First-principles data

PBE predicts that Ge2HfZrO6 [R3m] (at 6 GPa) has an average electron effective mass of 0.67 m₀.
optB86b-vdW gives InGa3Se2S2 [P3m1] an average electron effective mass of 0.13 m₀.
rev-vdW-DF2 predicts that GeO [Cmc21] has an average electron effective mass of 0.38 m₀.
revTPSS gives a 2D slab of GaTe an average electron effective mass of 0.27 m₀.
PBE predicts that Al4P2BiSb [Pmm2] (remark: doubtful: the gap is so narrow that the bands may be inverted) has an average electron effective mass of 0.11 m₀.
r2SCAN predicts that Rb2Co3S4 [Fmmm] has an average electron effective mass of 1.10 m₀.
LDA gives InGaAlN3 [Cm] an average electron effective mass of 0.16 m₀.
r2SCAN predicts that YLuSi2O7 [C2] has an average electron effective mass of 0.51 m₀.
LDA gives WMo3S8 [Imm2] (+1.2% biaxial strain in the (010) plane) (remark: doubtful) an average electron effective mass of 0.61 m₀.
r2SCAN predicts that SrSc2ZrO6 [Pmc21] has an average electron effective mass of 1.51 m₀.
LDA predicts that MgCd2ZnO4 [R3m] (remark: doubtful: the gap is so narrow that the bands may be inverted) has an average electron effective mass of 0.07 m₀.
r2SCAN predicts that CaGa2Se4 [I-4] has an average electron effective mass of 0.28 m₀.
WC gives PbSrSn2O6 [P4/mmm] an average electron effective mass of 0.21 m₀.
LDA gives Al2GaAs3 [I-4m2] an average electron effective mass of 0.10 m₀.
mBJ predicts that AlCd2InO5 [P63/mmc] has an average electron effective mass of 0.31 m₀.
optB88-vdW predicts that galena (PbS) has an average electron effective mass of 0.16 m₀. Experiment gives PbS (Fm-3m) an electron mass of 0.16 m_e (halite).
PBE gives In2GaAlO6 [P-6m2] (-2.25% biaxial strain in the (0001) plane, other dimensions held) an average electron effective mass of 0.24 m₀.
GFN1-xTB (tight binding) gives ordered W0.5Mo0.5Se2 [C2/m] (-3% uniaxial strain along [010]) (remark: doubtful) an average electron effective mass of 0.70 m₀.
r2SCAN gives Pb2AlBiO6 [Fm-3m] an average electron effective mass of 0.24 m₀.
PBE gives Cu2ScAlO4 [P-3m1] an average electron effective mass of 0.59 m₀.
PBEsol gives Na3Li3CdBr8 [C2/m] an average electron effective mass of 0.37 m₀.
r2SCAN+D3(BJ) predicts that MgSn2ZnO4 [P4/nmm] has an average electron effective mass of 0.41 m₀.
PBE predicts that SrSnPCl [R3m] (remark: doubtful) has an average electron effective mass of 0.48 m₀.
PBE gives ordered Ge0.25Si0.75O2 [P2/m] (on the lattice of SnSi3O8) an average electron effective mass of 0.35 m₀.
PBE predicts that ordered Hf0.25Ti0.75O2 [Cm] (-1.5% biaxial strain in the (001) plane) has an average electron effective mass of 1.10 m₀.
r2SCAN gives Ta2O5 [Pmmn] (-1.5% uniaxial strain along [010]) an average electron effective mass of 0.50 m₀.
LDA gives GaAl5P6 [Cm] (remark: doubtful) an average electron effective mass of 0.33 m₀.
PBEsol predicts that NdOBr [Cmme] (remark: doubtful: the gap is so narrow that the bands may be inverted) has an average electron effective mass of 4.90 m₀.
PBE gives BaCdF4 [P4/mmm] an average electron effective mass of 0.51 m₀.
PBEsol predicts that LiLaHfTiO6 [F-43m] (at 5 GPa) has an average electron effective mass of 0.58 m₀.
GLLB-SC predicts that ZrGeSi2O8 [C2] (-3% biaxial strain in the (100) plane) has an average electron effective mass of 0.74 m₀.
SCAN gives ordered In0.625Al0.375N [C2/m] (+1% biaxial strain in the (010) plane, other dimensions held) an average electron effective mass of 0.15 m₀.